Computed values

Ga₂ZnPd₄Sc [P4/mmm] / r²SCAN / electronic DOS in a window of about ±0.2 eV centered on the Fermi energy 0.465 states/eV per atom
ZrHfCTe [P6₃mc] / LDA / electronic DOS in a window of about ±0.2 eV centered on the Fermi energy 0.242 states/eV per atom
NiYSi₂ [Amm2] / LAK / electronic DOS in a window of about ±0.2 eV centered on the Fermi energy 0.451 states/eV per atom / avg. Fermi velocity vF 3.727 10⁵ m/s
L1₂-ordered AgPd₃ / r²SCAN / electronic DOS in a window of about ±0.2 eV centered on the Fermi energy 0.992 states/eV per atom / intraband plasma frequency ωp (isotropic average) 6.626 eV / direction-averaged ρλ 6.786 10⁻¹⁶ Ω m²
FeTa₂ [P-3m1], P = 2.5 GPa / LDA / electronic DOS in a window of about ±0.2 eV centered on the Fermi energy 0.806 states/eV per atom
Pt₂ZrS₂Te₄ [P3m1], biaxial ε∥ = +0.75%, (0001) plane / HISS / electronic DOS in a window of about ±0.2 eV centered on the Fermi energy 0.195 states/eV per atom
InN [P-6m2] / LDA (VWN) / electronic DOS in a window of about ±0.2 eV centered on the Fermi energy 0.214 states/eV per atom / avg. Fermi velocity vF 3.821 10⁵ m/s
CaN₂ [I4/mmm], lattice parameters set to SrN₂ values / vdW-DF-C09 / electronic DOS in a window of about ±0.2 eV centered on the Fermi energy 0.532 states/eV per atom / avg. Fermi velocity vF 4.671 10⁵ m/s / intraband plasma frequency ωp (isotropic average) 4.754 eV / unscreened plasma energy in the basal plane 3.922 eV / bare c-axis plasma frequency ωp,c 6.087 eV / direction-averaged ρλ 11.37 10⁻¹⁶ Ω m²
delta-Pd2Al3 [P-3m1], -1% biaxial strain in the (11-20) plane / LDA (VWN) / electronic DOS in a window of about ±0.2 eV centered on the Fermi energy 0.234 states/eV per atom
Ru₂TaZr [P4/mmm] / HISS / electronic DOS in a window of about ±0.2 eV centered on the Fermi energy 0.594 states/eV per atom / avg. Fermi velocity vF 4.473 10⁵ m/s
W₂HfC₂ [R-3m] / r²SCAN / electronic DOS in a window of about ±0.2 eV centered on the Fermi energy 0.418 states/eV per atom / intraband plasma frequency ωp (isotropic average) 6.169 eV / unscreened plasma energy in the basal plane 6.187 eV / bare c-axis plasma frequency ωp,c 6.133 eV / direction-averaged ρλ 8.684 10⁻¹⁶ Ω m² / ρλ perpendicular to the c-axis 8.906 10⁻¹⁶ Ω m²
ZnV₂Zr₃ [P4/mmm] / vdW-DF-cx (remark: not the ground state; doubtful) / electronic DOS in a window of about ±0.2 eV centered on the Fermi energy 1.565 states/eV per atom
CrB-type YSi [Cmcm], -1.5% uniaxial strain along [010] / MS2 / electronic DOS in a window of about ±0.2 eV centered on the Fermi energy 0.498 states/eV per atom / avg. Fermi velocity vF 4.600 10⁵ m/s
In₅Au [P4/mmm] / r²SCAN / electronic DOS in a window of about ±0.2 eV centered on the Fermi energy 0.450 states/eV per atom
NbTaAsP [Pmm2], biaxially strained by -3% in the (001) plane, cell otherwise fixed / r²SCAN / electronic DOS in a window of about ±0.2 eV centered on the Fermi energy 0.106 states/eV per atom / E(ε) − E(0) 48.80 meV/atom / average of the two in-plane principal stresses (tension taken as positive) -16.70 GPa
AuSb2 [Pnnm], on the lattice of PdSb2 / r²SCAN / electronic DOS in a window of about ±0.2 eV centered on the Fermi energy 0.434 states/eV per atom
TaSn₂Se₄Te₂ [C2/m], biaxial ε∥ = -0.5%, (001) plane / MS-B86bl / electronic DOS in a window of about ±0.2 eV centered on the Fermi energy 0.479 states/eV per atom
Ti2GaGe3 [Amm2], +2.4% biaxial strain in the (001) plane / GGA-PBEsol / electronic DOS in a window of about ±0.2 eV centered on the Fermi energy 0.351 states/eV per atom / E(ε) − E(0) 15.80 meV/atom / average of the two in-plane principal stresses (tension taken as positive) 6.409 GPa
CuRh₂Pt [Cmmm] / r2SCAN+SOC / electronic DOS in a window of about ±0.2 eV centered on the Fermi energy 1.448 states/eV per atom / avg. Fermi velocity vF 2.985 10⁵ m/s
NbCo₂Si₂ [I4/mmm] / MS2 / electronic DOS in a window of about ±0.2 eV centered on the Fermi energy 0.430 states/eV per atom
Al₂Co₃V [P4/mmm], uniaxially strained by -2.4% along [001] / HSE06 / electronic DOS in a window of about ±0.2 eV centered on the Fermi energy 0.270 states/eV per atom / spin polarization near EF 28.75 % / highest spin magnetic moment among all atomic sites 1.519 μB
CdPbS2 [P4/mmm] / r²SCAN / electronic DOS in a window of about ±0.2 eV centered on the Fermi energy 0.104 states/eV per atom
ZrMg₂N₂ [P-3m1], uniaxially strained by -1% along [0001] / rSCAN / electronic DOS in a window of about ±0.2 eV centered on the Fermi energy 0.234 states/eV per atom / E(ε) − E(0) 0.969 meV/atom / applied uniaxial stress (σ > 0 for tension) -2.245 GPa
WAl4 [I4/m] / SOGGA / electronic DOS in a window of about ±0.2 eV centered on the Fermi energy 0.505 states/eV per atom